Calculated properties

LAK on r2SCAN geometries run on amorphous InGaZnO4 of low density (5.53 g/cm³), O atom (bonded to 2 In and 1 Ga; 2.75 Å from the defect) at interstitial H (charge +1; as a hydroxyl; nearest metals Zn at 2.4 Å, In at 2.6 Å, In at 2.7 Å, Ga at 2.9 Å and In at 3.4 Å) (remark: such values missed their lab check; a learned potential made the glass; includes a lasting rearrangement of the glass) finished: C_Q (e²qQ/h) of ¹⁷O = 4.09 MHz